At the r²SCAN+rVV10 level, the band of the N-C stretch of CH2 bonded to C and N (mixed with the N-C stretch of CH3 bonded to N; skeletal bend at Hf bonded to three N and two O; the higher in wavenumber of 2 such; one mode per cell) at the reacting site after the step O-H* + Hf(NEtMe)4 → O-Hf(NEtMe)3* + HNEtMe on α-cristobalite SiO2(101) surface with 4.9 single silanol groups per nm² (1.6 nm² surface cell) (remark: such values missed their lab check in r2SCAN+rVV10; the product may have lower forms) shows a harmonic normal-mode frequency of 1172 cm-1.
According to r2SCAN, the H_{i}–Al_{Ga} complex in β-gallium(III) oxide in C2/m (charge +1, at a 6-fold site of Ga, Cs symmetry, local vibrational mode: the highest of 2, mainly a stretch of O-H) has a mode frequency (harmonic) of 3609 cm-1, a harmonic frequency with the defect's H replaced by D of 2624 cm-1 and an ω_harm (¹⁶O→¹⁸O, one O at 0.97 Å from defect H) of 3597 cm-1.